1. Mg$_{4}$ZrNbFe$_{2}$Rh$_{8}$ (space group #139): GGA-PBEsol net spin moment 0.54 μB per atom
2. Rb4OsO4 (space group C2/m): vdW-DF-cx net spin moment 0.22 μB per atom
3. FeNi$_{3}$S$_{4}$ (space group #215): LDA net spin moment 0.00 μB per atom
4. Fe$_{2}$Pt (space group #164), external pressure of 5 GPa: GGA-PBEsol net spin moment 2.01 μB per atom
5. TiMnAu6 (space group P4/mmm): WC net spin moment 0.73 μB per atom
6. MnRh$_{2}$WO$_{8}$ (space group #65): revTPSS net spin moment 0.26 μB per atom
7. Nb$_{2}$MnTe$_{4}$ (space group #12), ↑↑↓: HSE net spin moment 0.23 μB per atom
8. VMo$_{2}$PtSe$_{8}$ (space group #10): r²SCAN+rVV10 net spin moment 0.11 μB per atom
9. Ta2VO6 (space group P42/mnm), +2% biaxial strain in the (100) plane: r²SCAN+SOC (remark: not the ground state) net spin moment 0.33 μB per atom
10. Ni$_{3}$FePt$_{4}$ (space group #123): OFR2 net spin moment 0.85 μB per atom
11. TaCo5Zn4 (space group P4/mmm), on the lattice of TaPd5Zn4: r²SCAN+rVV10 net spin moment 0.69 μB per atom
12. VFeCoGa (space group #216), -1.6% axial strain in the [001] direction: WC net spin moment 0.24 μB per atom
13. ZrRu$_{2}$N (space group #129): LDA net spin moment 0.00 μB per atom
14. Mn$_{23}$C$_{6}$ (space group #225), external pressure of 3 GPa: GGA-PBEsol (remark: doubtful) net spin moment 0.36 μB per atom
15. NdRu2CP (space group Cmcm): GGA-PBEsol net spin moment 0.64 μB per atom
16. PtRe$_{2}$Se$_{2}$Te$_{4}$ (space group #187): vdW-DF net spin moment 0.00 μB per atom
17. MnCuSn (space group #62): BEEF-vdW net spin moment 1.15 μB per atom
18. MnRb2H4 (space group I4/mmm, tetragonal): GGA-PBEsol (remark: not the ground state) net spin moment 0.61 μB per atom
19. TaVPd$_{10}$ (space group #12): GGA-PBEsol net spin moment 0.08 μB per atom
20. CuFe$_{2}$Si (space group #225): r²SCAN net spin moment 1.20 μB per atom
21. Mn$_{2}$FePd$_{6}$ (space group #69): N12 (remark: not the ground state) net spin moment 1.35 μB per atom
22. RuPt$_{6}$Ni (space group #123): GGA-PBEsol net spin moment 0.10 μB per atom
23. holmium monoselenide (space group #139): GGA-PBEsol net spin moment 0.00 μB per atom
24. Ca$_{3}$NiN$_{3}$ (space group #63): r²SCAN net spin moment 0.17 μB per atom